[DFT-PBE] FeSi-type OsSi in P213, (001) surface, 12.0 Å film: surface energy = 2.68 J/m2